[transition-state theory on rev-vdW-DF2//r²SCAN+rVV10] non-crystalline SiO2 with 4.1 surface OH groups per square nanometer, reaction O-H* + Ru(tmm)(CO)3 → O-Ru(CO)3(tmm·H)* (Ru(tmm)(CO)3 = tricarbonyl(trimethylenemethane)ruthenium) at a full inhibitor layer of (3-aminopropyl)triethoxysilane (bound by APTES + H* → SiC7H18NO2* + C2H6O; 1.4 per nm²), less one molecule per cell,, 1.45 nm² surface unit cell, gas-phase pressure of 10 Pa (remark: not checked against measurements; from a constrained structure, not a true saddle; one patch of a glass that a learned potential made; the product can fall back, so it assumes a further step that takes 1 s; the slab has a lower form; with estimated vibrations): log10 of net reaction events per site per second at 150 °C, disregarding competing reactions = -9.6, log10 of net reaction events per site per second at 250 °C, disregarding competing reactions = -8.9, log10 of net reaction events per site per second at 350 °C, disregarding competing reactions = -9.7